Ga4N2PAs (Cm), (010) surface, 3.5 Å film
functional: r2SCAN
mean distance to the nearest neighbour: 1.959 Å
distance between the film's outermost nuclei: 3.019 Å
shortest distance between two atoms: 1.832 Å

Nb5Pd4Au (P4/mmm), (110) surface, 3.9 Å film
functional: r2SCAN
mean distance to the nearest neighbour: 2.672 Å
distance between the film's outermost nuclei: 1.991 Å
shortest distance between two atoms: 2.643 Å

TlF, (010) slab, approx. thickness 9 Å, In instead of the outermost Tl
functional: PBEsol
mean distance to the nearest neighbour: 2.333 Å
height between the outermost atoms: 5.999 Å
distance from a replaced site to the nearest atom of the rest of the film: 2.246 Å

Al2In3N2P3 (100) surface (Imm2), 3.8 Å thick layer
functional: HSE06
mean distance to the nearest neighbour: 2.146 Å
distance between the film's outermost nuclei: 6.250 Å
shortest distance between two atoms: 1.779 Å

Al2CoRh (110) surface (Fm-3m), 12.3 Å thick layer
functional: r2SCAN
mean distance to the nearest neighbour: 2.472 Å
distance between the film's outermost nuclei: 10.46 Å
shortest distance between two atoms: 2.406 Å

VRh3 (P63/mmc), (0001) surface, 6.4 Å film
functional: r2SCAN
mean distance to the nearest neighbour: 2.559 Å
distance between the film's outermost nuclei: 4.224 Å
shortest distance between two atoms: 2.512 Å

TaTe3 (P21/m), sheet, 1 layer
functional: r2SCAN+D3(BJ)
mean distance to the nearest neighbour: 2.854 Å
height between the outermost atoms: 7.541 Å
lattice constant a: 3.707 Å
lattice constant b: 13.28 Å

CaCs2I4 (100) surface (I4/mmm), 9.1 Å thick layer
functional: HSE06
mean distance to the nearest neighbour: 3.301 Å
distance between the film's outermost nuclei: 6.776 Å
shortest distance between two atoms: 3.032 Å

Al2IrLa (110) surface (Cmcm), 7.8 Å thick layer
functional: r2SCAN
mean distance to the nearest neighbour: 2.593 Å
distance between the film's outermost nuclei: 6.104 Å
shortest distance between two atoms: 2.489 Å

SrSc2In3 (P4/mmm), (101) surface, 6.9 Å film
functional: r2SCAN
mean distance to the nearest neighbour: 3.059 Å
distance between the film's outermost nuclei: 5.221 Å
shortest distance between two atoms: 2.938 Å

Rh4Ir5 (001) surface (Immm), 5.7 Å thick layer
functional: r2SCAN
mean distance to the nearest neighbour: 2.642 Å
distance between the film's outermost nuclei: 3.712 Å
shortest distance between two atoms: 2.635 Å

CaHg2 (P6/mmm), (11-20) surface, 9.8 Å film
functional: r2SCAN
mean distance to the nearest neighbour: 3.011 Å
distance between the film's outermost nuclei: 7.857 Å
shortest distance between two atoms: 2.839 Å

InScYN3 (010) surface (Pmmn), 9.4 Å thick layer
functional: HSE06
mean distance to the nearest neighbour: 2.275 Å
distance between the film's outermost nuclei: 7.167 Å
shortest distance between two atoms: 2.155 Å

TiTa4Mo5 (P4/mmm), (110) surface, 9.0 Å film
functional: r2SCAN
mean distance to the nearest neighbour: 2.706 Å
distance between the film's outermost nuclei: 6.797 Å
shortest distance between two atoms: 2.621 Å

Pt2ScLaGe2 (11-20) surface (P-3m1), 8.7 Å thick layer
functional: r2SCAN
mean distance to the nearest neighbour: 2.656 Å
distance between the film's outermost nuclei: 6.894 Å
shortest distance between two atoms: 2.493 Å

HgCsBrI2 (010) surface (P21/m), 6.7 Å thick layer
functional: r2SCAN
mean distance to the nearest neighbour: 2.875 Å
distance between the film's outermost nuclei: 4.215 Å
shortest distance between two atoms: 2.589 Å